Computed values

r2SCAN predicts that AuNbS$_2$ (space group No. 187) has an Au 5d partial density of states at the Fermi level per eV per Au atom of 0.009, a Nb 4d partial density of states at the Fermi level per eV per Nb atom of 0.13 and a S 3p partial density of states at the Fermi level per eV per S atom of 0.015.